With AM05, we obtain for NiAs-type chromium antimonide (relaxed from P63/mmc) an electronic density of states near the Fermi level (within about 0.4 eV) of 0.578 states/eV per atom, a spin polarization near EF of 34.28 % and a highest spin moment of any atom of 3.014 μB. As measured, CrSb (P63/mmc) has an ordered moment of 2.7 μB (hexagonal, for Cr, neutron diffraction). With SCAN, we obtain for Mo2SSe3 [P-6m2] (-1.5% equibiaxial strain in (0001)) a hole conductivity effective mass (directional harmonic mean) of 1.293 m₀. Calculations on Zn2Sc2O5 [P63/mmc] with DFT-PBE yield a lattice parameter a of 3.370 Å, a c lattice constant of 23.13 Å, a mass per unit volume of 4.391 g/cm3, an average nearest-neighbor distance of 2.014 Å, a shortest Zn–neighbor distance in the first coordination shell of 1.989 Å and a maximum first-shell bond length around zinc of 2.049 Å. With DFT-PBE, we obtain for Au2Ni3In2 [Cm] a mass per unit volume of 11.20 g/cm3, an average nearest-neighbor distance of 2.527 Å, a lattice parameter a of 11.65 Å, a unit-cell parameter b of 4.094 Å, a c lattice constant of 5.375 Å and an interaxial angle β in the conventional cell of 112.3 °. Calculations on K4CrPtF12 [R-3m] (+0.5% biaxial strain in the (0001) plane) with DFT-r2SCAN yield a volume per atom of 15.4 A^3/atom. Calculations on MnFePt6 [P4/mmm] with PET-OMat-S (machine-learned potential) yield a heat of formation of -0.29 eV per atom. With DFT-PBE, we obtain for ferruccite (sodium fluoborate) (-1% equibiaxial strain in (001)) a calculated band gap Eg of 7.89 eV. Calculations on InGaPSb [Pmm2] with DFT-PBE (remark: without LO-TO splitting) yield a maximum zone-center phonon frequency (no LO-TO splitting) of 288 1/cm. With DFT-PBE, we obtain for InGaScAlO6 [Cm] (+1.5% biaxial strain in (001), no Poisson relaxation) an average nearest-neighbor distance of 1.894 Å, a shortest Sc–neighbor distance in the first coordination shell of 2.057 Å and a maximum first-shell bond length around scandium of 2.311 Å. Calculations on Mo4InSe8 [F-43m] (+3% [110] uniaxial strain, lateral dimensions fixed) with DFT-PBE (remark: doubtful: the cells may differ in a second way, such as a distortion that only some of them made, so their differences needn't come from the stated change) yield a highest spin moment of any atom of 0.177 μB. With DFT-PBEsol, we obtain for SrTiI2 [P-3m1] (on the lattice of SrZrI2) an electronic density of states near the Fermi level (within about 0.2 eV) of 0.854 states/eV per atom, an average Fermi velocity of 2.372 10⁵ m/s, a spin polarization near EF of 0.70 % and a highest spin moment of any atom of 0.285 μB. With TASK, we obtain for Zn4TeSe3 [P-43m] a CBM effective mass of 0.17 m₀. With MEAM (force field), we obtain for NiFe [C2/c] an energy difference ΔE with respect to the Pmmn ordered configuration of -11.50 meV atom⁻¹. With r2SCAN+D3(BJ), we obtain for HgCl (dimercury dichloride) [Fm-3m] a calculated band gap Eg of 0.00 eV. In the lab, HgCl (I4/mmm) shows a band gap of 3.5 eV. With DFT (LDA), we obtain for Sn4S6SeTe [P3m1] (remark: doubtful: it includes the strain energy of another functional's geometry) a heat of formation of -0.18 eV per atom. With MACE-MPA-0 (machine-learned potential), we obtain for Hf2ZrNbO8 [Pmm2] (uniaxial strain ε = -1.2% along [001]) a volume per atom of 11.2 A^3/atom.